rev-vdW-DF2 predicts that the reaction OSiO* → SiO* + O* on Al-terminated RuAl(100) has a Si–O distance in the transition state, breaking bond of 3.31 angstrom, an imaginary frequency of the transition state (magnitude, rigid slab) of 90 1/cm, a Bader charge on the adsorbate in the transition state (net) of -2.51 e and a ZPE correction to E_a,fwd of -0.03 eV.
rev-vdW-DF2 gives the reaction Si(CH3)(OC(CH3)(CHC(CH3)(O)))* → acac* + SiCH3* on Co(0001) (acac: acetylacetonate) a Si–O distance in the transition state, breaking bond of 2.20 angstrom, an imaginary frequency of the transition state (magnitude, rigid slab) of 32 1/cm, a Bader charge on the adsorbate in the transition state (net) of -0.66 e and a ZPE correction to E_a,fwd of 0.00 eV.
rev-vdW-DF2 gives dissociation of adsorbed OSiO into SiO* and O* on Si-terminated Mo3Si(110) a Si–O distance in the transition state, breaking bond of 2.35 angstrom, an imaginary frequency of the transition state (magnitude, rigid slab) of 158 1/cm, a Bader charge on the adsorbate in the transition state (net) of -2.05 e and a ZPE correction to E_a,fwd of -0.04 eV.
rev-vdW-DF2 gives the reaction Si(CH3)(OC(CH3)(CHC(CH3)(O)))* → acac* + SiCH3* on Ir(111) (acac: acetylacetonate) a Si–O distance in the transition state, breaking bond of 2.42 angstrom, an imaginary frequency of the transition state (magnitude, rigid slab) of 182 1/cm, a Bader charge on the adsorbate in the transition state (net) of 0.58 e and a ZPE correction to E_a,fwd of -0.02 eV.
rev-vdW-DF2 predicts that OSiO* dissociation to SiO* + O* on Ni-terminated δ-Ni2Si(100) (cell axes ordered b < a < c) has a Si–O distance in the transition state, breaking bond of 2.59 angstrom, an imaginary frequency of the transition state (magnitude, rigid slab) of 137 1/cm, a Bader charge on the adsorbate in the transition state (net) of -1.72 e and a ZPE correction to E_a,fwd of -0.04 eV.
rev-vdW-DF2 gives the reaction Si(CH3)(OC(CF3)(CHC(CF3)(O)))* → hfac* + SiCH3* on Cu(111) (hfac: hexafluoroacetylacetonate) a Si–O distance in the transition state, breaking bond of 2.56 angstrom, an imaginary frequency of the transition state (magnitude, rigid slab) of 68 1/cm, a Bader charge on the adsorbate in the transition state (net) of -0.30 e and a ZPE correction to E_a,fwd of 0.02 eV.
rev-vdW-DF2 gives the surface reaction OSiO* → SiO* + O* on the Al-terminated γ-TiAl(110) surface a Si–O distance in the transition state, breaking bond of 2.41 angstrom, an imaginary frequency of the transition state (magnitude, rigid slab) of 143 1/cm, a Bader charge on the adsorbate in the transition state (net) of -3.15 e and a ZPE correction to E_a,fwd of -0.02 eV.